gaseous TaI5, name: tantalum pentaiodide by ωB97X-D3(BJ) => ZPE correction 0.092 eV, min. harmonic vib. freq. 21 cm-1, highest harmonic vibrational frequency 237 cm-1
gaseous InH2Ph, name: dihydrido(phenyl)indium by ωB97X-D3(BJ) => ZPE correction 2.802 eV
gaseous Sn(OMe)⁺, singlet, cation of: methoxotin by ωB97X-D3(BJ) => ZPE correction 1.128 eV, min. harmonic vib. freq. 111 cm-1, highest harmonic vibrational frequency 3186 cm-1
gaseous TeF6, name: tellurium hexafluoride by ωB97X-D3(BJ) => ZPE correction 0.422 eV, min. harmonic vib. freq. 196 cm-1, highest harmonic vibrational frequency 756 cm-1